Formula, Space group, Case, Theory, Remark, Result
gas-phase reaction SnCl2(NCMe) → SnCl2 + MeCN, -, NCMe: acetonitrile, ωB97M-V//PBE0-D3(BJ), not checked against measurements, "Δ_rG (298 K, 1 bar) 19 kJ mol⁻¹; Δ_rG (500 K, 1 bar) -10 kJ mol⁻¹; Δ_rG (700 K, 1 bar) -39 kJ mol⁻¹"
"Si(OH)3-NHSiH3 + H3PO4 reaction in water (Si–N bond breaking, silicon nitride cluster model)", -, "plus 4 explicit H2O, etchant conc. 1 M, proceeding associatively", ωB97M-V/SMD//B3LYP-D4, this method missed its lab check, "G_rel of the reactant complex (RC) at 25 °C, with the infinitely separated reactants set to zero 26.7 kJ mol⁻¹; Gibbs free energy of the first transition state (Si-O bond formation) relative to the separated reactants at 25 °C 38.5 kJ mol⁻¹; Gibbs free energy of the intermediate (adduct) relative to the separated reactants at 25 °C 9.3 kJ mol⁻¹; G_rel(TS2) at 25 °C (Si–N bond rupture, isolated reactants = 0) 25.1 kJ mol⁻¹; free energy of the product complex with respect to the isolated reactants at 25 °C -32.5 kJ mol⁻¹"
Si(111) with a monolayer of H (one on each outermost Si atom), -, "etch step (*Si)3SiI + HI(g) → (*Si)2SiI2 + *SiH (HI breaking the Si-Si back bond), A_cell = 1.15 nm²", HSE06-D3(BJ)//r²SCAN+rVV10 with a ωB97M-V cluster correction, r2SCAN+rVV10 missed its lab check on barriers, activation energy from the adsorbed state 2.13 eV; E_TS (relative to separated reactants) 1.90 eV; reverse barrier 1.31 eV; effective barrier (largest energy rise from an earlier to a later state along the pathway) 2.13 eV
InSb-I, -, Ag at an interstitial site, DD-RSH-CAM + a hydrogenic model with r²SCAN's band mass, "an unsure finite-size correction; a lower state may be missing; spin-orbit coupling matters here, and is left out; less sure for a partly filled d or f shell; this method missed its lab check", (1+/0) thermodynamic transition level above the valence band edge 0.44 eV; donor ionization energy (1+/0) 0.00 eV
a Ga dangling bond (backed by two As and one O) near the interface of Al2O3 on cation-terminated In0.5Ga0.5As(001), -, "0.5 Å into the In0.5Ga0.5As from interface 2, the lower cation-terminated (001) face of In0.5Ga0.5As against Al2O3, total charge 0, reaction: Ga• + H2S → Ga-SH + H", HISS, "one path at one site in one model; the dangling bond's spin starts on another atom; the released atom ends up bonded, not free; not checked against measurements", "initial-state energy, E_IS, with the lone neutral dangling bond and H2S in the gas phase as the energy zero -0.06 eV; E_TS − E(DB⁰) − E(H2S, gas) 0.96 eV; energy of the reaction-path end point relative to the neutral dangling bond and H2S at infinite separation 0.89 eV"
rearranged form of bare β-Si3N4(0001), -, "one impact of a neutral 35 eV Ar atom, incident along the normal, on a line that passes 1.78 Å from N 0.8 Å below the top and 0.46 Å from Si 1.9 Å below the top, slab at 0 K, depths below the host's highest atom, negative above it", r²SCAN molecular dynamics, "one trajectory, not a mean", kinetic energy carried by the projectile 1 fs into the trajectory 35.03 eV; kinetic energy carried by the projectile 6 fs into the trajectory 34.89 eV; kinetic energy carried by the projectile 11 fs into the trajectory 33.93 eV; kinetic energy carried by the projectile 16.2 fs into the trajectory 30.35 eV; kinetic energy carried by the projectile 21.9 fs into the trajectory 18.39 eV; kinetic energy carried by the projectile 24.9 fs into the trajectory 9.05 eV
β-Ga2O3, No. 12, "H at an interstitial site adjacent to interstitial O, N↑ − N↓ equivalent to 1 μB at q = 0 and 0 μB at q = -1, higher-lying local minimum at q = -1", HSE06 + one-dimensional multiphonon theory, "one charge is never the lowest (negative U); depends on where the coupling is taken; such values missed their lab check badly, and real capture can be far faster", "electron capture cross section by direct multiphonon emission at 300 K for the defect in charge state 0 1.8e-16 cm²; electron capture cross section by direct multiphonon emission at 150 K for the defect in charge state 0 2.5e-16 cm²; electron capture cross section by direct multiphonon emission at 450 K for the defect in charge state 0 1.5e-16 cm²; direct multiphonon electron capture coefficient at 300 K for the defect in charge state 0 4.1e-09 cm³/s; E_σ for electron capture near 300 K, initial charge state q = 0 -0.01 eV"
uncovered (0001) face of titanium, -, "Si atom (in C4H10NSi; bonded to N and 2 C, and to 2 Ti of the surface) of reacted SiMe2(NMe2)2 (split into C4H10NSi (on Ti), 2 × H (on Ti) and C2H6N (on Ti)), at a coverage of 0.84/nm²", RPBE ΔSCF on r²SCAN+rVV10 geometries, "its lab check passed, but had no case like this; other products may be lower", "Si 2p3/2 binding energy (referenced to the Fermi level, calibrated to one measured line) 100.16 eV"
zincblende InP, No. 216, "P monovacancy adjacent to H at an interstitial site, charge +2, C3v symmetry, local vibrational mode: the 2nd highest of 2, a bend or wag of H across its bond to In, 2-fold degenerate", r²SCAN, -, "mode frequency (harmonic) 446 cm^-1; ω_harm (64-site cell, 1 k-point) 429 cm^-1"
Pt, No. 225, "substitutional Al atom adjacent to a single vacancy, at the lowest point of the migration energy curve", PBEsol, this method missed its lab check, lowest principal elastic dipole moment (positive sign: defect expands the lattice) -15.3 eV; intermediate eigenvalue of the elastic dipole tensor (positive for lattice expansion) -14.9 eV; largest principal value of the elastic dipole tensor (positive for lattice expansion) -14.9 eV
bare Cu2O(111), -, "C atom (bonded to 2 O and C) of intact adsorbed acetic acid, coverage 0.81 per nm²", r²SCAN on r²SCAN+rVV10 geometries, "another termination may be more stable; the surface is metastable, as it has a lower form; includes a rearrangement of the slab; less sure, as electrons probably drifted into a level that the hole pulls down", "Bader charge on core-ionised C, counting the hole's positive charge 0.40 e; change in adsorbate Bader electron population from the ground state to the core-hole state (overestimates electron transfer) 0.62"
KTaO3, No. 221, "cubic perovskite-type, shear loading on the (110)[1-10] system, other σ_ij = 0", r²SCAN, past the first instability in r2SCAN, minimum eigenvalue of the acoustic tensor at 1.4% shear strain 104.6 GPa; minimum eigenvalue of the acoustic tensor at 3.5% shear strain 99.8 GPa; minimum eigenvalue of the acoustic tensor at 7% shear strain 90.8 GPa; minimum eigenvalue of the acoustic tensor at 14% shear strain 70.6 GPa; minimum eigenvalue of the acoustic tensor at 24.5% shear strain 26.8 GPa
"Al2O3 (amorphous, 7.2 surface OH per nm²)", -, "C atom (in a molecule with no bond to the surface; bonded to 3 H and Si; one of 3 alike) of intact adsorbed SiMe3(NEt2), at a coverage of 0.90/nm²", PBEsol ΔSCF on r²SCAN+rVV10 geometries, "not checked against measurements; one small patch, and a learned potential made the glass; the surface is metastable, as it has a lower form", core-level C 1s binding-energy shift (relative to C bonded to 3 H and Si in gaseous SiMe3(NEt2)) -0.45 eV
gas-phase oxidative addition Rh(EtCp) + HF → RhH(EtCp)F, -, -, transition-state theory with Eckart tunneling on ωB97M-V//ωB97X-D3(BJ), "this method missed its lab check on rates; needs a change of spin, so may be far slower; another path, which needs no crossing of spins, may set the rate; may be far slower at low pressure", log10 of the high-pressure rate constant k_∞ (cm³ molecule⁻¹ s⁻¹) on the singlet potential energy surface at T = 100 °C -16.8; log10 of the high-pressure rate constant k_∞ (cm³ molecule⁻¹ s⁻¹) on the singlet potential energy surface at T = 200 °C -16.2; log10 of the high-pressure rate constant k_∞ (cm³ molecule⁻¹ s⁻¹) on the singlet potential energy surface at T = 300 °C -15.7; log10 of the high-pressure rate constant k_∞ (cm³ molecule⁻¹ s⁻¹) on the singlet potential energy surface at T = 400 °C -15.4
the gas-phase protolysis WOF4 + CH3SH → WO(CH3S)F3 + HF, -, -, ωB97M-V//ωB97X-D3(BJ), this method missed its lab check on transition metals' reaction enthalpies, "Δ_rH(298 K) 55.4 kJ mol⁻¹; reaction Gibbs free energy (T = 100 °C, p = 1 bar) 59.2 kJ mol⁻¹; reaction Gibbs free energy (T = 200 °C, p = 1 bar) 60.3 kJ mol⁻¹; reaction Gibbs free energy (T = 300 °C, p = 1 bar) 61.3 kJ mol⁻¹; reaction Gibbs free energy (T = 400 °C, p = 1 bar) 62.3 kJ mol⁻¹"
"freestanding HfO2 membrane with (111) faces and 6 cation layers, derived from the polar oIII polymorph (Pca2_1)", -, "polar axis c, with 1 × (OH⁻ added on the positive face and H⁺ added on the negative face), doped with 1 La for Hf and 1 interstitial H per 45 Å² cell, dopants in the outermost cation layer at the polarization's negative face", r²SCAN on r²SCAN+rVV10 geometries, not checked against measurements; sensitive to the arrangement of H, change in vacuum-level offset upon doping (positive-polarization face minus negative-polarization face) 0.92 eV
MoC, P-6m2, Ir on Mo's site, r²SCAN, -, Bader charge on Ir 0.32 e; local magnetic moment on Ir 0 μB; defect relaxation volume -0.8 Å3; closest Ir-C contact 2.20 Å; closest Ir-Mo contact 2.82 Å
In atom inserted into amorphous TiO2, -, "q = +3 e, averaged over the simulation cells", DD-PBE0 on r²SCAN geometries, not checked against measurements; a learned potential made the glass; a lower path may be missing, barrier to diffuse 10 Å from its lowest-energy site 2.93 eV
monoclinic HfO2, -, "Hf-site Mg adjacent to Hf-site Nb, charge 0, spin 1/2, about C1 symmetry, nucleus: Hf with 7 O at 2.06 to 2.23 Å, 2.23 Å from the atom with the most spin", HSE06, this charge is never the stable one, Voronoi spin population of the atom -0.012 electrons; p-orbital spin population in the atom's PAW sphere -0.001 electrons; N_d↑ − N_d↓ in the atom's PAW sphere -0.012 electrons
(101) surface of α-cristobalite SiO2 with 4.9 Q³ silanols per nm², -, "reaction O-SiH2Me* + NH3 → O-SiHMe(NH2)* + H2 (co-reactant's ligand exchange; following O-H* + SiH3Me → O-SiH2Me* + H2; the grafted Si is bonded to one O of the surface), A_cell = 1.63 nm²", r²SCAN+rVV10, charges from the smooth valence density, Bader atomic charge on the reacting O centre at the saddle point -1.47 e; Bader atomic charge on the reacting Si centre at the saddle point 2.90 e; Bader atomic charge on the reacting N centre at the saddle point -1.54 e
wurtzite GaN, P63mc, "Fe on Ga's site next to S on N's site, charge 0, spin 2, about Cs symmetry, nucleus: Ga with 4 N at 1.91 to 1.97 Å, 3.23 Å from the atom with the most spin, mean of 2 alike", r²SCAN on HSE06 geometries, -, ⁶⁹Ga quadrupole coupling constant -9.90 MHz; Voronoi spin population of the atom 0.009 electrons
a-InGaZnO (In:Ga:Zn = 1:3:6), -, "In atom (neighbours O at 2.06, 2.12, 2.14, 2.21 and 2.28 Å; nearest metal Ga at 3.01 Å; 2.59 Å from the defect) at an O vacancy holding one H (charge 0; as H on metal; the missing O was bonded to 3 In and 1 Zn; nearest metals Zn at 2.3 Å, In at 2.3 Å, In at 2.3 Å, In at 2.6 Å and In at 3.0 Å)", LAK on r²SCAN geometries, a learned potential made the glass; it may ionize in a larger cell; this form is never the stable one in HSE06, atomic s spin population ρ_s in the PAW sphere 0.012 electrons; p-orbital spin population in the atom's PAW sphere 0.002 electrons; atomic d spin population ρ_d within the PAW radius 0.000 electrons
Rh thermal ALD on Rh(100) with Rh(CH2CHCH2)3 as the precursor and H2O as the co-reactant, -, "doses: 10 Pa for 2 s then 100 Pa for 10 s, with 5 s purges", a mean-field microkinetic model on rev-vdW-DF2 (worse than guessing on published processes), "this model missed its lab check; the precursor already loosens a ligand as it lands; the model has no sink for the precursor's carbon, so any that stays limits growth; saturation is unsure, as dense layers rebuild the surface; self-limited growth", "net GPC (Rh, 300 °C) 1.5 atoms/nm²; net GPC (Rh, 400 °C) 1.5 atoms/nm²"
nitrogen ingress at the (100) face of copper, -, "most weakly bound atom of a 5.1 atoms/nm² N adlayer (3 per cell), the rest remaining adsorbed, from its most stable subsurface site within 2.15 Å of the surface to its most stable site at a depth of 2.15–4.3 Å", rev-vdW-DF2, "not checked against measurements; not the effective barrier, as the route passes a lower minimum that would trap the atom", "energy of the saddle point relative to the starting site, without zero-point energy 1.20 eV"
Cr(CO)6 adsorbed on bare monoclinic ZrO2(-111), -, "coverage 0.75 per nm², intact", HSE06-D3//r²SCAN+rVV10, not checked against measurements, ΔE_ads (negative means binding) -1.56 eV
amorphous In-Ga-Zn oxide (In:Ga:Zn = 1:4:1), -, "O atom (bonded to 1 In and 2 Ga; 3.77 Å from the defect) at an O vacancy (charge 0; the missing O was bonded to 3 Ga; nearest metals Ga at 1.4 Å, Ga at 1.7 Å, Ga at 2.0 Å, Ga at 3.3 Å and Ga at 3.7 Å)", HSE06 on r²SCAN geometries, such values missed their lab check; a learned potential made the glass; includes a lasting rearrangement of the glass, NQCC C_Q for ¹⁷O 5.19 MHz
an intermediate of the gas-phase reaction Ru(EtCp)(dmpd) + Si(NH2)4 → Ru(dmpd)(NH2) + Si(NH2)3(cyclo[C(CH2CH3)CHCHCHCH]), -, "singlet, with both the old and the new bonds; second reactant: a molecular model of an amino group; surface modeled: silicon nitride; dmpd: 2,4-dimethylpentadienyl", ωB97X-D3(BJ), -, entropy change from the isolated reactants at 298 K and 1 bar -217.8 J/(mol K); internuclear distance R(Ru–N) of the additional bond between the two reactant fragments 2.10 Å; Ru-N Mayer bond order (extra bond between the reactants) 0.57; q_Hirshfeld (first reactant fragment) 0.02 e
the aqueous cleavage of the Mo-N bond of MoO2(OH)-NHMoO2OH (a cluster model of the oxidised surface of a nitride of Mo) by HF2⁻, -, "3 further explicit waters, etchant at 1 mol/L, a path on which the metal first binds the new group", ωB97M-V/SMD//B3LYP-D4, "this method missed its lab check; includes the metal's uptake of water; the metal may hold too few waters; forms with a further bridge, which can be much lower, were left out", "electronic energy change on forming the reactant complex from the isolated reactants -111.5 kJ mol⁻¹; electronic energy of TS1 (Mo–F bond formation) relative to the isolated reactants -98.0 kJ mol⁻¹; ΔE_elec (separated reactants → INT, bond intact, new metal-bound group other than H2O) -126.6 kJ mol⁻¹; second-step (Mo–N bond scission) transition-state electronic energy relative to the reactants at infinite separation -95.1 kJ mol⁻¹; product complex (PC) electronic energy relative to infinitely separated reactants -205.4 kJ mol⁻¹"
cubic Y2O3, No. 206, "O monovacancy adjacent to an Y monovacancy, charge q = -3, host site Y (CN 6, d(Y–O) = 2.28 Å)", r²SCAN, such values missed their lab check, "initial-state ΔE_B(O 1s) w.r.t. perfect crystal (one atom at r = 3.8 Å from defect center, higher-valued of 2 site types at this r) -0.63 eV"
amorphous-phase CaMgSi2O6, -, "reaction Si-O + NH3 → Si-NH2 + H-O of one molecule with one Si-O bond, for cleavage of one typical Si–O bond of length 1.68 Å, Si center bound to 4 O, departing O bound to 2 Si and 1 Mg, angles at O of 96° and 126° to the bond", PBE0-D3(BJ) on r²SCAN+rVV10 geometries, "barely checked against measurements; a learned potential made the glass; other bonds change too; probably about 0.2 eV too low, to judge by coupled cluster on molecules; the search is unsure in glasses with a metal; includes the molecule's move from another atom, where it may react more easily", activation energy relative to the molecule's lowest-energy state next to the bond 1.04 eV
a-InZnO (In:Zn = 2:1), -, "O atom (bonded to 4 In; 3.84 Å from the defect) at interstitial H (charge -1; as a hydroxyl; nearest metals In at 2.4 Å, In at 2.7 Å, In at 2.7 Å, In at 3.3 Å and In at 3.4 Å)", LAK on r²SCAN geometries, "such values missed their lab check; a learned potential made the glass; it may ionize in a larger cell; metals trap two of the electrons, and in HSE06 such forms are almost never as stable as charge +1", NQCC C_Q for ¹⁷O -0.62 MHz
Cu replacing Ni at a (111) twin boundary in NiSi (MnP-type), -, with 0.88 solute atoms per square nanometre, RPBE, not checked against measurements, "segregation energy at the most favorable site relative to the corresponding bulk NiSi site, negative if segregating -0.49 eV"